Computed values

[scalar-relativistic r2SCAN] Ni–Ag pair (neutral atoms, isolated), lowest state found, a positive value means Ag is the positive end of the dipole: dipole moment at R = 0.3 Å = 0.73 D, dipole moment at R = 0.35 Å = 0.27 D, dipole moment at R = 0.4 Å = 0.79 D, dipole moment at R = 0.45 Å = 2.27 D, dipole moment at R = 0.5 Å = 1.89 D, dipole moment at R = 0.6 Å = 1.61 D
[PBE0-D3(BJ)] gaseous AlF3(C2H4): dipole moment = 4.22 D, highest occupied molecular orbital (HOMO) energy = -10.04 eV, calculated energy difference between the LUMO and the HOMO = 8.07 eV, zero-point vibrational correction = 160.9 kJ mol⁻¹, S°(298 K) = 370 J/(mol K), harmonic wavenumber of the most intense infrared absorption = 899 1/cm